a single H2 molecule in an interstitial position in low-density (5.53 g/cm³) amorphous InGaZnO4 (mean over sites beside voids) was studied in r2SCAN (remark: a learned potential made the glass; not checked against measurements), where its lowest single-hop barrier (charge 0, H2 moves to another place) equals 0.57 eV and its lowest single-hop barrier (charge 0, from H2 to one H on metal and a hydroxyl) equals 0.69 eV.